Simulation summary

Within r²SCAN+rVV10, ZnRb2GeSe4 (I-42m) (at a temperature of 300 K) is found to have a 50% thermal conductivity accumulation frequency at 100 nm grain size of 48 cm-1 and a 90% thermal conductivity accumulation frequency at 100 nm grain size of 125 cm-1.

Within r²SCAN+rVV10, MnRbSb (P4/nmm) (at a temperature of 300 K) is found to have a 50% thermal conductivity accumulation frequency at 100 nm grain size of 50 cm-1 and a 90% thermal conductivity accumulation frequency at 100 nm grain size of 91 cm-1.

BeCa2Si2O7 (P-421m) (at a temperature of 600 K) was studied in r²SCAN, where its 50% thermal conductivity accumulation frequency at 100 nm grain size equals 104 cm-1 and its 90% thermal conductivity accumulation frequency at 100 nm grain size equals 615 cm-1.

Within r²SCAN+rVV10, KZnAs (P63/mmc) (at 600 K) is found to have a 50% thermal conductivity accumulation frequency at 100 nm grain size of 74 cm-1 and a 90% thermal conductivity accumulation frequency at 100 nm grain size of 158 cm-1.